DFT results

Crystal & Symmetry & Functional & Computed band gap [eV] \\
\hline
Mg₂Pb₂SSe₃ & P3m1 & GGA-PBEsol & 1.4 \\